Simulation summary

- PbFCl-type CaHCl (P4/nmm): DD-r2SCANH calculated widest DOS gap near the Fermi level E$_F$ 6.330 eV, calculated HOMO-LUMO gap 6.330 eV
- fluorite-type In$_2$Pt, rhodium replacing indium, 1 in every 16 substituted: PBEsol (remark: doubtful) density of states within about 0.4 eV of the Fermi energy 0.358 states/eV per atom
- Ti$_2$WSi$_2$C$_5$ (#160): r2SCAN E$_{form}$ -0.1 eV/atom
- AuPd$_3$La$_2$P$_4$ (#21): r2SCAN+SOC density of states within about 0.4 eV of the Fermi energy 0.329 states/eV per atom
- ZnSn$_3$O$_4$ (#38): DD-r2SCANH calculated widest DOS gap near the Fermi level E$_F$ 1.657 eV, calculated HOMO-LUMO gap 1.657 eV
- CaGa2Al (Pnma), (001) surface, 5.6 Å film: PBEsol γ$_{surf}$ 0.9 J m-2
- ordered In$_{0.4}$Ga$_{0.2}$Al$_{0.4}$N (#119), neutral missing aluminum atom, 50-atom supercell: PBEsol total spin magnetic moment of the cell 3 μ_B, highest spin moment of any atom 0.506 μ_B
- L12 Al$_3$Ti (#221), silicon replacing aluminum, 1 in every 48 substituted: r2SCAN+SOC density of states within about 0.4 eV of the Fermi energy 0.508 states/eV per atom
- SnTiMg$_2$ (#123): HISS density of states within about 0.4 eV of the Fermi energy 0.400 states/eV per atom
- NiCo$_4$Nb (#216), neutral niobium antisite on the nickel site, 24-atom supercell: v2-sregTM density of states within about 0.4 eV of the Fermi energy 1.236 states/eV per atom, spin polarization ratio near the Fermi energy -36.08 %, highest spin moment of any atom 1.392 μ_B
- ordered In$_{0.25}$Ga$_{0.375}$Al$_{0.375}$P (#6), neutral missing aluminum atom (site 1 of 3), 32-atom cell, chemical potentials of the pure elements: PET-OMAD-S (machine-learned potential) E$_{form}$ 4.6 eV
- Na2CrF4 (P21/c), (010) surface, 4.7 Å film: HSE06 γ$_{surf}$ 0.3 J m-2
- In$_2$Te$_3$ (#1), ultrathin sheet, 1 monolayer: r2SCAN+D3(BJ) (remark: doubtful) cleavage energy E$_{cl}$ 0.3 J m-2
- 3R-CuYO$_2$, rhodium replacing copper, doped with 25% rhodium: r2SCAN+D3(BJ)-ATM calculated HOMO-LUMO gap 0.310 eV
- CoPtCu4 (P-3m1): PET-OMat-S (machine-learned potential) bulk modulus B$_0$ 165 GPa
- AgRaLiAs$_2$ (#22): r2SCAN bulk modulus B$_0$ 51 GPa
- Ta5Mo4Fe (P4/mmm), neutral Fe vacancy, 40-atom cell: SOGGA density of states within about 0.4 eV of the Fermi energy 0.746 states/eV per atom, spin polarization ratio near the Fermi energy 1.10 %, highest spin moment of any atom 0.944 μ_B
- (100)-oriented SnAg$_3$Ba surface (#107), 7.4 Å slab: HSE06 (remark: doubtful: it includes the strain energy of another functional's geometry) γ$_{surf}$ 0.7 J m-2
- NbNiAs (Pnma), (001) surface, 3.6 Å film: BLYP E$_{vac}$ − E$_F$ 3.5 eV
- Ba$_2$SH$_2$ (#164): PBEsol atomic volume 25 Å³/atom
- (101)-oriented CuMo surface (#123), 8.7 Å slab: r2SCAN+SOC density of states within about 0.2 eV of the Fermi energy 0.731 states/eV per atom
- (101)-oriented Ru$_3$NbGe$_2$ surface (#123), 5.7 Å slab: HSE06 density of states within about 0.2 eV of the Fermi energy 0.431 states/eV per atom
- Al$_2$ZnSe$_4$ (#121), tin replacing aluminum, 1 in every 10 substituted: PBEsol energy of substitution 2.0 eV
- PbZnBa (#194), cadmium replacing zinc, 1 in every 8 substituted: r2SCAN length of lattice vector a 4.849 Å, unit-cell edge length c 9.852 Å, ⟨d$_{NN}$⟩ (dopant site, 3-fold coordination) 2.890 Å, atomic volume change ΔΩ/Ω$_0$ 1.069 %
- Hf2Fe7 (C2/m), neutral O interstitial, 36-atom cell, Hf-rich: r2SCAN+rVV10 (remark: doubtful: it includes the strain energy of another functional's geometry) E$_{form}$ -3.4 eV
- ordered Ba$_{0.5}$Sr$_{0.5}$Ag$_4$Zn (#187): optPBE-vdW atomic volume 23 Å³/atom
- KLiO (Cmce), (010) surface, 9.5 Å film: MACE-MPA-0+D3(BJ) (machine-learned potential) γ$_{surf}$ 1.1 J m-2
- (11-20)-oriented Zn$_6$NiIrBa$_2$ surface (#166), 13.2 Å slab: r2SCAN mean nearest-neighbor separation 2.552 Å, slab thickness d between the centres of the outermost atoms 12.17 Å, min. internuclear distance 2.304 Å
- Al$_5$Pt$_2$Ni$_2$Si$_3$ (#42): OFR2 density of states within about 0.4 eV of the Fermi energy 0.323 states/eV per atom
- Te3P4 (C2/m): HSE06+D3(BJ) density of states within about 0.4 eV of the Fermi energy 0.175 states/eV per atom
- KGeO$_6$I (#149): HSE06 calculated widest DOS gap near the Fermi level E$_F$ 4.787 eV, calculated HOMO-LUMO gap 4.787 eV
- (010)-oriented ordered Mg$_{0.5}$Zn$_{0.5}$S surface (#62), 3.7 Å slab: LDA (remark: doubtful: the cells may differ in a second way, such as a distortion that only some of them made, so their differences needn't come from the stated change) ionization potential (IP) 6.7 eV